The band of the Hf-Cl stretch of Cl bonded to Hf (the higher in wavenumber of 2 such; one mode per cell) at the reacting site after the step S-H* + HfCl4 → S-HfCl3* + HCl on dimerized Ge(100)-(2×1) slab with one Ge–SH and one Ge–H bond per dimer (all Ge–SH on the same side of the row) (cell area 1.3 nm²) was studied in r²SCAN+rVV10 (remark: the product may have lower forms), where its mean length of the stretching bonds equals 2.295 Å and its Cartesian force constant between the bond's two atoms (along the bond) equals 16.7 eV/Å².

The band of the C-C stretch of CH3 bonded to C (mixed with the bend of CH bonded to two C and Ru; one mode per cell) at the reacting site after the step Ru(EtCp)2 → C14H17Ru* + H* (Ru(EtCp)2 dissociates at a C-H bond of an ethyl's CH3) on Ir(111) (clean) (cell area 1.0 nm²) was studied in r²SCAN+rVV10 (remark: the product may have lower forms), where its mean length of the stretching bonds equals 1.530 Å, its Cartesian force constant between the bond's two atoms (along the bond) equals 17.1 eV/Å² and its share of the named motion in the band equals 44 %.

The band of the Ru-C stretch of CH bonded to two C and Ru (2 modes per cell) at the reacting site before the step O-Ru(EtCp)* + N2H4 → O-Ru(NHNH2)* + EtCpH (earlier: Ru(EtCp)(dmpd) binds at O-H and loses dmpd as Hdmpd; dmpd = 2,4-dimethylpentadienyl) on hydroxylated α-cristobalite SiO₂(101) (single silanols, 4.9 OH/nm²) (cell area 1.6 nm²) was studied in r²SCAN+rVV10, where its mean length of the stretching bonds equals 2.104 Å and its Cartesian force constant between the bond's two atoms (along the bond) equals 9.1 eV/Å².

Within r²SCAN+rVV10, the band of the antisymmetric N-C stretch of CH3 bonded to N (mixed with the rock of CH3 bonded to N; the lower in wavenumber of 2 such; one mode per cell) at the reacting site after the step SiMe2(NMe2)2 → SiMe2(NMe2)* + NMe2* on adsorbate-free (1̄11) face of monoclinic-phase HfO₂ (cell area 1.3 nm²) (remark: the product may have lower forms) is found to have a mean length of the stretching bonds of 1.478 Å, a Cartesian force constant between the bond's two atoms (along the bond) of 17.4 eV/Å² and a share of the named motion in the band of 60 %.

Within DFT (PBEsol), the band of the Ga-O stretch of O bonded to Ga and W (one mode per cell) at the reacting site before the step O-WF5* + H2O → O-WF4(OH)* + HF (earlier: WF6 binds at O-H and loses F as HF) on a-InGaZnO₄ surface at a coverage of 6.9 OH/nm² (cell area 1.2 nm²) (remark: one small patch, and a learned potential made the glass) is found to have a mean length of the stretching bonds of 1.895 Å.

Within DFT (PBEsol), the band of the Si-Cl stretch of Cl bonded to Si (one mode per cell) at the reacting site before the step Cl* + H* → HCl(g) (at neighbouring atoms of two dimers in one row (Si-Cl and Sn-H)) on Si(001)-2×1 without spectator adsorbates (cell area 2.4 nm²) is found to have a mean length of the stretching bonds of 2.078 Å.

Within rev-vdW-DF2, the band of the antisymmetric Hf-N stretch of N bonded to two C and Hf (mixed with the rock of CH3 bonded to C; one mode per cell) at the reacting site after the step Si-H* + Hf(NEtMe)4 → Si-Hf(NEtMe)3* + HNEtMe on Si0.5Ge0.5(100)-(2×1), with one H on each dimer atom (1.2 nm² cell) (remark: one random arrangement of the alloy; the product may have lower forms) is found to have a mean length of the stretching bonds of 2.016 Å.

The band of the Ga-N stretch of NH2 bonded to Ga (2 modes per cell) at the reacting site after the step N-H* + HfCl4 → N-HfCl3* + HCl on GaN(101̄0) surface with each top-layer Ga capped by one NH₂ and each top-layer N by one H (cell area 1.0 nm²) was studied in r²SCAN+rVV10 (remark: the product may have lower forms), where its mean length of the stretching bonds equals 1.877 Å and its Cartesian force constant between the bond's two atoms (along the bond) equals 14.4 eV/Å².

Within r²SCAN+rVV10, the band of the N-H stretch of NH bonded to C and two Co (one mode per cell) at the reacting site after the step aniline → NHPh* + H* (aniline dissociates at a bond to H) on Co(0001) (clean) (cell area 0.8 nm²) (remark: the product may have lower forms) is found to have a mean length of the stretching bonds of 1.023 Å and a Cartesian force constant between the bond's two atoms (along the bond) of 37.5 eV/Å².

Within rev-vdW-DF2, the band of the C-C stretch of CH bonded to two C and Ru (the lower in wavenumber of 2 such; one mode per cell) at the reacting site after the step RuCp2 → Ru(C5H5)* + C5H5* on Al(111) (clean) (cell area 1.1 nm²) (remark: the product may have lower forms) is found to have a mean length of the stretching bonds of 1.433 Å.

Within r²SCAN+rVV10, the band of the O-H stretch of hydrogen-bonded OH bonded to two Al (one mode per cell) at the reacting site after the step O-H* + O-Hf(OH)3* → (O)2Hf(OH)2* + H2O (earlier: HfCl4 binds at O-H and loses Cl as HCl, then H2O replaces the grafted group's Cl with OH, releasing HCl (three times)) on hydroxyl-terminated α-Al₂O₃(0001) (15.3 μ-OH/nm²) (cell area 1.4 nm²) (remark: the product may have lower forms) is found to have a mean length of the stretching bonds of 0.976 Å, a Cartesian force constant between the bond's two atoms (along the bond) of 42.4 eV/Å² and a hydrogen-bond length from H to O of 1.99 Å.

The band of the symmetric N-H stretch of weakly hydrogen-bonded NH2 bonded to Si (2 modes per cell) at the reacting site after the step N-H* + HfI4 → N-HfI3* + HI on β-Si3N4(0001) with 6.0 NH2 and 6.0 NH per nm² (1.5 nm² cell) was studied in rev-vdW-DF2 (remark: the product may have lower forms), where its mean length of the stretching bonds equals 1.024 Å.

Within r²SCAN+rVV10, the band of the P-Zn stretch of Zn bonded to C and P (mixed with the motion of the slab's own bonds; one mode per cell) at the reacting site after the step Zn(CH3)2(g) + H* → ZnCH3* + CH4(g) (at a surface P atom; with one H on each dimer) on H-covered In₀.₅Ga₀.₅P(001) (2×2) (cell area 1.3 nm²) (remark: the product may have lower forms) is found to have a mean length of the stretching bonds of 2.251 Å, a Cartesian force constant between the bond's two atoms (along the bond) of 9.3 eV/Å² and a share of the named motion in the band of 63 %.

The band of the Ni-C stretch of C bonded to Ni and O (one mode per cell) at the reacting site after the step Ni(CO)4 → Ni(CO)3* + CO* on Rh(111) (clean) (cell area 1.0 nm²) was studied in r²SCAN+rVV10 (remark: the product may have lower forms), where its mean length of the stretching bonds equals 1.771 Å and its Cartesian force constant between the bond's two atoms (along the bond) equals 11.8 eV/Å².

The band of the S-H stretch of weakly hydrogen-bonded SH2 bonded to Zn (the 3rd highest in wavenumber of 3 such; 2 modes per cell) at the reacting site before the step S-H* + SiMe3(NMe2) → S-SiMe3* + HNMe2 on zinc-blende ZnS(110) with 1 ML of H₂S (one per surface Zn), one-third dissociated into SH and H (cell area 1.2 nm²) was studied in rev-vdW-DF2, where its mean length of the stretching bonds equals 1.384 Å.

The band of the C-H stretch of CH2 bonded to three Mo (the higher in wavenumber of 2 such; one mode per cell) at the reacting site after the step Me* → CH2* + H* (earlier: Me is adsorbed alone) on Mo(110) (clean) (cell area 1.1 nm²) was studied in DFT (PBEsol) (remark: the product may have lower forms), where its mean length of the stretching bonds equals 1.107 Å.

The band of the O-H stretch of OH bonded to two Zr (one mode per cell) at the reacting site after the step O-H* + HfCl4 → O-HfCl3* + HCl on hydroxylated m-ZrO₂(001) (7.5 μ-OH per nm²) (cell area 1.1 nm²) was studied in r²SCAN+rVV10 (remark: the product may have lower forms), where its mean length of the stretching bonds equals 0.961 Å and its Cartesian force constant between the bond's two atoms (along the bond) equals 49.8 eV/Å².

The band of the C-H stretch of CH3 bonded to C (the lower in wavenumber of 2 such; one mode per cell) at the reacting site after the step ZnEt2 → ZnEt* + Et* on p(2×2)-O on Ru(0001) at a quarter monolayer in hcp hollows (cell area 1.0 nm²) was studied in DFT (PBEsol) (remark: the product may have lower forms), where its mean length of the stretching bonds equals 1.154 Å.

Within rev-vdW-DF2, the band of the Al-N stretch of NH2 bonded to Al (4 modes per cell) at the reacting site after the step N-H* + N-Hf(NH2)3* → (N)2Hf(NH2)2* + NH3 (earlier: HfCl4 binds at N-H and loses Cl as HCl, then NH3 replaces the grafted group's Cl with NH2, releasing HCl (three times)) on AlN(101̄0) surface with each top-layer Al capped by one NH₂ and each top-layer N by one H (cell area 0.9 nm²) (remark: the product may have lower forms) is found to have a mean length of the stretching bonds of 1.836 Å.